[r2SCAN+rVV10 with HSE06 band edges] Ba2OTe in P4/nmm, O self-interstitial (O_i), in the growth environment that most promotes this defect (remark: further charges may be stable): formation energy with Fermi level in mid gap = 1.41 eV